Calculated properties

V$_{8}$Rh (space group R$\bar{3}$, No. 148) (spin-orbit: if heavy) was studied in r2SCAN, where its lowest principal value of ρ$_{e}$-ph at room temperature from r2SCAN with any correction for spin-orbit interaction equals 24.27 micro-ohm cm, its maximum-to-minimum directional resistivity ratio from r2SCAN with any spin-orbit coupling correction equals 1.17, its Ziman resistivity ρ$_{e}$-ph at T = 77 K (r²SCAN plus SOC correction, if any) equals 2.67 micro-ohm cm, its temperature coefficient of the phonon-limited resistivity at room temperature (r2SCAN, with any spin-orbit correction) equals 0.389 % per K, its Drude transport lifetime τ$_{tr}$ at room temperature equals 7.51 fs and its r2SCAN plasma frequency equals 5.05 eV.

CaLa4Si3O13 (space group P63) was studied in r2SCAN, where its shear modulus equals 54 GPa and its Young's modulus equals 142 GPa.

Within r2SCAN, Ni$_{5}$Zn$_{2}$Sb (space group Cmmm, No. 65) is found to have an intermediate-to-maximum principal plasma frequency ratio of 0.91, a fraction of incident solar radiation absorbed by a flat surface of 38 %, a visible light transmittance of a film 10 nm thick of 33 %, a LSPR quality factor −ε′/ε″ (λ = 633 nm) of 0.55, an optical reflectance for 633 nm light of 62 % and a difference in reflectivity between polarization directions at a wavelength of 633 nm of 12 points.

Within r2SCAN, Ba$_{5}$NbN$_{5}$ (space group Pbcm, No. 57) is found to have a shear modulus of 23 GPa and a Young's modulus of 63 GPa.

Within Boltzmann equation in r²SCAN+rVV10, CdZn4Se5 (space group I-4) (temperature: 300) is found to have a direction-averaged lattice thermal conductivity κ$_{L}$ at room temperature from dispersion-corrected r2SCAN of 8.1 W m⁻¹ K⁻¹, a minimum over directions of the lattice thermal conductivity κ$_{l}$ at room temperature from r2SCAN Boltzmann transport of 7.60 W m⁻¹ K⁻¹, a ratio of largest to smallest principal lattice thermal conductivity at room temperature from the phonon Boltzmann equation at the r²SCAN level of 1.10, a mean ratio of phonon line width to phonon frequency at room temperature (DFT-BTE, r2SCAN) of 1.40 % and a ratio of coherence conductivity κ$_{c}$ to total lattice thermal conductivity κ$_{L}$ at room temperature (BTE with the r2SCAN functional) of 2.00 %.

NdZn$_{3}$P$_{3}$ (space group P6$_{3}$/mmc, No. 194) was studied in HSE06, of the electrons alone, at long wavelengths, where its birefringence Δn equals 0.036 and its refractive index (RI) equals 3.376.

Within PET-OMAD, anharmonic (SCPH), on a structure that the potential relaxed and DFT didn't, Sc$_{2}$N (space group R$\bar{3}$m, No. 166) (temperature: 300) is found to have a MLIP-based SCPH lowest static phonon frequency of the superlattice at room temperature of 37 1/cm, a lowest cell-doubling ω$_{static}$ (SCPH, 300 K, MLIP) of 37 1/cm, a degree of anharmonicity at room temperature with zero-point vibrations included (SCPH, ML potential) of 0.19, a F$_{vib}$(300 K, SCPH, MLIP) of 31.4 meV per atom, a dynamical stabilization temperature (SCPH, machine-learned potential) of 0.0 K and an anharmonicity score at room temperature for classical nuclei from SCPH with an ML potential of 0.17.

AgAlSnSe$_{4}$ (space group I$\bar{4}$, No. 82) was studied in HSE06, where its computed minimum direct energy gap equals 2.09 eV.

CuAu-ordered GaAlN$_{2}$ (temperature: 300, carriers: electrons, doping: 19) was studied in r2SCAN, where its electron mobility μ$_{e}$ at room temperature along the second-highest-mobility axis (AMSET) equals 1177 cm²/Vs, its relative contribution of polar optical phonons to electron scattering in the pure crystal at room temperature equals 79 %, its Fröhlich scattering rate for electrons in the pristine material at room temperature equals 4.7 per ps, its AMSET-calculated mobility at room temperature for an electron concentration of 10¹⁹ cm⁻³ equals 220 cm²/Vs, its electron conductivity σ$_{n}$ at room temperature (10¹⁹ electrons/cm³, AMSET) equals 353 S/cm and its AMSET power factor at room temperature and optimal electron doping along the most favourable axis equals 7.4 μW/(cm K²).

Within HSE06, on the structure from r²SCAN+rVV10, of the electrons alone, at long wavelengths, CrO(PO$_{4}$) (space group P4/n, No. 85) is found to have a refractive index from the HSE06 hybrid functional of 1.988 and a HSE06-calculated refractive-index anisotropy Δn of 0.159.

Within r2SCAN, the (100) face of Ti$_{7}$W$_{8}$ (space group P4$_{2}$/mnm, No. 136) is found to have an E$_{surf}$ of 2.54 J m⁻².

Within r2SCAN, Pr$_{3}$O$_{4}$I (space group Cmcm, No. 63) (remark: without LO-TO splitting) is found to have a highest phonon wavenumber at q = 0 (without LO–TO splitting) of 546 1/cm.

Within Meep, on r²SCAN, Ba2GdNbO6 (space group I4/m) (gap: own) is found to have a two-pitch best-focus delta of the mask of 14.5 nm and a dense L/S contrast of the mask of 100 %.

Within r2SCAN, Hg2CdZnS4 (space group I-42m) is found to have an atomic volume of 24.1 Å³ per atom.

Within PBEsol, V$_{5}$SiB$_{2}$ T2 phase is found to have a net spin moment of 0.00 Bohr magnetons per atom.

Within r2SCAN, Hf$_{5}$Sb$_{4}$ (space group P6$_{3}$/mcm, No. 193) is found to have a ΔE$_{f}$ of -0.50 eV per atom.